DFT-LDA predicts that a (112̄0) slab of Al₂CaSi₂ (P3̄m1, No. 164) (film 6.2 angstroms in thickness) has a density of states within about 0.2 eV of the Fermi level of 0.282 states/eV per atom.
DFT (PBE) gives a (110) slab of ordered RuGa₀.₅Al₀.₅ (P4/mmm, No. 123) (film 4.2 angstroms in thickness) a density of states within about 0.2 eV of the Fermi level of 1.592 states/eV per atom.
rev-vdW-DF2 predicts that a (001) slab of tetragonal rutile VO₂ (film 5.7 angstroms in thickness) has a density of states within about 0.2 eV of the Fermi level of 0.510 states/eV per atom, a spin polarisation near the Fermi level of 96.53 % and a largest spin moment on one atom of 1.121 μB.
RPBE gives ordered W₀.₅Mo₀.₅Si₂ (C2/m, No. 12) a density of states within about 0.2 eV of the Fermi level of 0.089 states/eV per atom.
vdW-DF-cx predicts that a (112̄0) slab of NbTiCN (P3m1, No. 156) (film 7.4 angstroms in thickness) has a density of states within about 0.2 eV of the Fermi level of 0.540 states/eV per atom.
LDA (VWN) predicts that SnZrTe₄ (P2/m, No. 10) has a density of states within about 0.2 eV of the Fermi level of 0.473 states/eV per atom.
DFT (PBEsol) gives a (010) slab of MnP-type PdSi (film 3.5 angstroms in thickness) a density of states within about 0.2 eV of the Fermi level of 0.496 states/eV per atom.
DFT-LDA predicts that a (100) slab of ordered Ga₀.₅Al₀.₅ (C2/m, No. 12) (film 18.9 angstroms in thickness) (remark: doubtful: the k-mesh, or the interpolation on it, may be too coarse) has a density of states within about 0.2 eV of the Fermi level of 0.374 states/eV per atom.
PBEsol+SOC predicts that a (110) slab of ordered TiGa₀.₅Al₀.₅ (Pmmm, No. 47) (film 6.9 angstroms in thickness) has a density of states within about 0.2 eV of the Fermi level of 1.145 states/eV per atom.
r2SCAN meta-GGA predicts that a (010) slab of Ti₄CN₃ (C2/m, No. 12) (film 7.5 angstroms in thickness) (remark: doubtful) has a density of states within about 0.2 eV of the Fermi level of 0.386 states/eV per atom.
r2SCAN meta-GGA gives the (101) surface of LuBa2Cu3O6 (P4/mmm) (3.6 Å film) a density of states within about 0.2 eV of the Fermi level of 1.067 states/eV per atom.
DFT (PBEsol) gives the (010) surface of Ta2GeTe (Imm2) (3.6 Å film) a density of states within about 0.2 eV of the Fermi level of 1.044 states/eV per atom.
optB86b-vdW predicts that AlCuCo₂ (C2/c, No. 15) has a density of states within about 0.2 eV of the Fermi level of 1.091 states/eV per atom, a spin polarisation near the Fermi level of -44.14 % and a largest spin moment on one atom of 1.006 μB.
DFT (PBEsol) predicts that the (110) surface of Cu (Fm-3m) (5.0 Å film) (remark: doubtful) has a density of states within about 0.2 eV of the Fermi level of 0.360 states/eV per atom.
r2SCAN meta-GGA gives R8 Ge (R3̄, No. 148) a density of states within about 0.2 eV of the Fermi level of 0.093 states/eV per atom.
DFT (PBEsol) predicts that the (010) surface of CoNiAs2 (Pnnm) (12.5 Å film) has a density of states within about 0.2 eV of the Fermi level of 0.581 states/eV per atom.
DFT (PBE) gives a (110) slab of TaTiC₂ (P4/mmm, No. 123) (film 13.3 angstroms in thickness) a density of states within about 0.2 eV of the Fermi level of 0.312 states/eV per atom.
DFT (PBE) gives YRu2P2 (I4/mmm) a density of states within about 0.2 eV of the Fermi level of 0.367 states/eV per atom.
DFT (PBEsol) gives a (112̄0) slab of WTiCN (P3m1, No. 156) (film 5.7 angstroms in thickness) a density of states within about 0.2 eV of the Fermi level of 0.653 states/eV per atom.
DFT (PBEsol) gives the (110) surface of CuPt (P4/mmm) (5.9 Å film) a density of states within about 0.2 eV of the Fermi level of 1.045 states/eV per atom.
DFT (PBE) predicts that a (0001) slab of YLa₃ (P6₃/mmc, No. 194) (film 12.0 angstroms in thickness) has a density of states within about 0.2 eV of the Fermi level of 2.112 states/eV per atom.
DFT (PBE) gives a (010) surface slab of CaSb₂ (about 9 Å thick, with europium in place of the outermost calcium) a density of states within about 0.2 eV of the Fermi level of 0.688 states/eV per atom, a spin polarisation near the Fermi level of 31.05 % and a largest spin moment on one atom of 6.772 μB.
DFT-LDA predicts that the (10-10) surface of Sc2In (P63/mmc) (17.3 Å film) has a density of states within about 0.2 eV of the Fermi level of 1.165 states/eV per atom.
DFT (PBEsol) gives a (112̄0) surface slab of Bi (about 12 Å thick, with tin in place of the outermost bismuth) a density of states within about 0.2 eV of the Fermi level of 0.571 states/eV per atom.